Simulation summary

ωB97M-V without VV10//ωB97X-D3(BJ) run on gaseous MoO(OH)2, name: dihydroxooxomolybdenum (remark: a ground state's spin is unsure) finished: dipole moment = 1.37 D
scalar-relativistic r2SCAN run on selenium–tungsten neutral-atom pair in isolation, lowest state found, a positive value means W is the positive end of the dipole finished: dipole moment (0.8 Å apart) = -2.85 D, dipole moment (0.9 Å apart) = -2.38 D, dipole moment (1 Å apart) = -1.86 D, dipole moment (1.1 Å apart) = -1.41 D, dipole moment (1.2 Å apart) = -1.84 D, dipole moment (1.3 Å apart) = -0.86 D
PBE0-D3(BJ) run on gaseous cyclo[CH(CH(CH3)2)CH2CH2CH(CH3)CH2CH2] finished: dipole moment = 0.10 D, HOMO energy = -8.00 eV, theoretical HOMO-LUMO gap = 7.84 eV, zero-point energy = 743.6 kJ/mol, standard entropy at 298 K = 419 J/(mol K)
ωB97M-V without VV10//ωB97X-D3(BJ) run on gaseous CHF3, name: trifluoromethane finished: dipole moment = 1.62 D, mean static electronic polarizability = 2.80 Å³